| formula | symmetry | system | functional | ⟨δ⟩ relative to Ir metal [mm/s] |
|---|---|---|---|---|
| CuIr5Ti4 | #123 | 193Ir Mössbauer spectrum | r2SCAN meta-GGA | 1.00 |
| IrTi | #38 | 193Ir Mössbauer spectrum | r2SCAN meta-GGA | 1.35 |
| In2Ir3V | #123 | 193Ir Mössbauer spectrum | r2SCAN meta-GGA | -0.23 |
| Ir2FeBa4O10 | #36 | 193Ir Mössbauer spectrum | r2SCAN meta-GGA | -0.38 |
| ZnIr3 | #139 | 193Ir Mössbauer spectrum | r2SCAN meta-GGA | -0.08 |
| NpIr2Si2 | P4/nmm | 193Ir Mössbauer spectrum | r2SCAN meta-GGA | 0.70 |
| Ga6Ir5Ru | #71 | 193Ir Mössbauer spectrum | r2SCAN meta-GGA | -1.19 |
| Ir3RuNb4 | #47 | 193Ir Mössbauer spectrum | r2SCAN meta-GGA | 1.25 |
| MoFe3Ir12 | P4/mmm | 193Ir Mössbauer spectrum | r2SCAN meta-GGA | 0.42 |
| Sc2TiIr3 | Cmmm | 193Ir Mössbauer spectrum | r2SCAN meta-GGA | 1.29 |
| TiIr5Al4 | P4/mmm | 193Ir Mössbauer spectrum | r2SCAN meta-GGA | -0.04 |
| Sr2RhIr3Sn4 | P-4m2 | 193Ir Mössbauer spectrum | r2SCAN meta-GGA | 0.05 |
| Ir9YLa2 | #166 | 193Ir Mössbauer spectrum | r2SCAN meta-GGA | 0.94 |
| Ir3Nb2MgSb3 | #9 | 193Ir Mössbauer spectrum | r2SCAN meta-GGA | 0.41 |
| Ir3RhCa2P4 | #115 | 193Ir Mössbauer spectrum | r2SCAN meta-GGA | 0.30 |
| La3Ni2Ir7 | R-3m | 193Ir Mössbauer spectrum | r2SCAN meta-GGA | 1.19 |
| Sc2Ir5GaB2 | P4/mbm | 193Ir Mössbauer spectrum | r2SCAN meta-GGA | -0.20 |
| Al4ZnIr5 | #123 | 193Ir Mössbauer spectrum | r2SCAN meta-GGA | -0.60 |
| NbIrS4 | Pmn21 | 193Ir Mössbauer spectrum | r2SCAN+rVV10 | -0.29 |
| Ir3Ni13 | #38 | 193Ir Mössbauer spectrum | r2SCAN meta-GGA | 0.92 |
| Al2Ir2FeTi2Mg | #115 | 193Ir Mössbauer spectrum | r2SCAN meta-GGA | 1.13 |
| Zn2Ir2CoFeTa2 | #115 | 193Ir Mössbauer spectrum | r2SCAN meta-GGA | 1.13 |
| Sn3ZnIr2Ca2 | #8 | 193Ir Mössbauer spectrum | r2SCAN meta-GGA | 0.14 |
| InIr3Sc2 | #164 | 193Ir Mössbauer spectrum | r2SCAN meta-GGA | -0.05 |